K$_3$Rb$_2$AuO$_2$Te (space group P$\bar{4}$m2); r2SCAN+D3(BJ)-ATM; volume per atom: 31 Å³ per atom